formula	symmetry	case	theory	ΔE_Cl* (RPA) [eV]
(001) tetragonal ZrMoN surface	P4/nmm, tetragonal	sites: 1	RPA, on RPBE's structures	-1.35